When N₂/α-cristobalite SiO₂(101) with 4.9 Si–CH₃ nm⁻² (adsorbed as the whole molecule, 0.61 per square nanometre) is calculated with r²SCAN+rVV10, the q_ads (Bader, net) is -0.01 e and the vacuum energy level shift on adsorption is 0.00 eV.
We ran rev-vdW-DF2 on atomic H adsorbed on Si-terminated C54-TiSi2(111) precovered with 8.8 Br per nm² (1.36 nm² surface supercell) (remark: the surface itself rearranges; the layer has a lower arrangement that the search missed; the search may have missed a lower arrangement of the layer; may include a further rebuilding of the surface; the layer is metastable) and found that its total net Bader charge summed over the adsorbate atoms is -0.62 e, its work function shift upon adsorption is 0.03 eV and its highest harmonic vibrational frequency of the adsorbate is 1436 cm-1.
When adsorbed [Ru(acac)(CO)] on the (0001) surface of ruthenium (acac: acetylacetonate) is calculated with rev-vdW-DF2, the total net Bader charge summed over the adsorbate atoms is -0.34 e, the ΔWF on adsorption, 1.59 nm² per adsorbate is -0.80 eV and the highest harmonic vibrational frequency of the adsorbate is 3120 cm-1.
We ran r²SCAN+rVV10 on HF adsorbed on hydroxylated monoclinic ZrO₂(1̄11) with 4.5 × 10¹⁴ bridging OH per cm² (adsorbed as the whole molecule, 0.75 per square nanometre) (remark: at best metastable, as a reacted form is lower in r2SCAN+rVV10) and found that its q_ads (Bader, net) is -0.07 e and its vacuum energy level shift on adsorption is -0.03 eV.
When CO₂/NiSi(010), clean surface, Pnma setting (b shortest) (adsorbed as the whole molecule, 0.89 per square nanometre) is calculated with r²SCAN+rVV10 (remark: the thin slab distorts; the surface is metastable, as it has a lower form), the q_ads (Bader, net) is -1.53 e and the Δφ upon adsorption is 0.63 eV.
We ran r²SCAN+rVV10 on EtSH adsorbed on TiN(111), with a full layer of O in the places of the next N, and H on one O in three (coverage 1.08 per nm², intact) (remark: an idealized termination) and found that its q_ads (Bader, net) is 0.05 e and its Δφ upon adsorption is 0.09 eV.
When CoCp2 adsorbed on bare Ir(111) (adsorbed as the whole molecule, 0.98 per square nanometre) is calculated with r²SCAN+rVV10 (remark: partly dissociated, with a bond stretched by over 18%), the q_ads (Bader, net) is -0.05 e, the Δφ upon adsorption is -1.82 eV and the absolute net spin population of the adsorbate from Hirshfeld analysis is 0.00 Bohr magnetons.
We ran r²SCAN+rVV10 on N₂ on clean α-Al₂O₃(0001) (adsorbed as the whole molecule, 0.73 per square nanometre) and found that its q_ads (Bader, net) is -0.02 e and its vacuum energy level shift on adsorption is -0.34 eV.
We ran r²SCAN+rVV10 on WCl5 adsorbed on Mo(110), with half a layer of O in threefold hollows (2×1) (coverage 0.89 per nm², intact) (remark: partly dissociated, with a bond stretched by over 18%; at best metastable, as a reacted form is lower in r2SCAN+rVV10) and found that its q_ads (Bader, net) is -0.48 e, its Δφ upon adsorption is 0.51 eV and its absolute net spin population of the adsorbate from Hirshfeld analysis is 1.68 Bohr magnetons.
When the WCl₆ adsorption complex on OH-covered amorphous HfO₂, with 6.7 OH groups/nm² (adsorbed as the whole molecule, 0.84 per square nanometre) is calculated with r²SCAN+rVV10 (remark: one small patch, and a learned potential made the glass; at best metastable, as a reacted form is lower in r2SCAN+rVV10; a bond of the surface opens), the q_ads (Bader, net) is -0.54 e and the vacuum energy level shift on adsorption is 1.57 eV.
When ring-C6 adsorbed on Ni-terminated δ-Ni2Si(100) (axes b < a < c) (ring-C6: a ring of bare carbon atoms) is calculated with rev-vdW-DF2, the total net Bader charge summed over the adsorbate atoms is -2.04 e, the ΔWF on adsorption, 1.05 nm² per adsorbate is 0.33 eV and the highest harmonic vibrational frequency of the adsorbate is 1358 cm-1.
We ran r²SCAN+rVV10 on NF₃ adsorbed on the bare (111) facet of Rh (adsorbed as the whole molecule, 1.01 per square nanometre) (remark: at best metastable, as a reacted form is lower in r2SCAN+rVV10) and found that its q_ads (Bader, net) is -0.16 e and its Δφ upon adsorption is -0.12 eV.
When [AlMe2Cl]2 adsorbed on bare Cu(111) (adsorbed as the whole molecule, 0.67 per square nanometre) is calculated with r²SCAN+rVV10 (remark: at best metastable, as a reacted form is lower in r2SCAN+rVV10), the q_ads (Bader, net) is -0.04 e and the Δφ upon adsorption is -0.44 eV.
We ran r²SCAN+rVV10 on H₂O adsorbed on the bare (0001) facet of Re (adsorbed as the whole molecule, 0.95 per square nanometre) and found that its q_ads (Bader, net) is 0.02 e and its Δφ upon adsorption is -0.52 eV.
When AlMe3 adsorbed on bare CoSi2(111), ending in a Si-Co-Si trilayer (adsorbed as the whole molecule, 0.91 per square nanometre) is calculated with r²SCAN+rVV10 (remark: at best metastable, as a reacted form is lower in r2SCAN+rVV10), the q_ads (Bader, net) is 0.31 e and the Δφ upon adsorption is -0.41 eV.
When CH3N adsorbed on Al/Ni-terminated NiAl(110) is calculated with rev-vdW-DF2, the total net Bader charge summed over the adsorbate atoms is -1.32 e, the ΔWF on adsorption, 0.94 nm² per adsorbate is -0.35 eV and the highest harmonic vibrational frequency of the adsorbate is 2974 cm-1.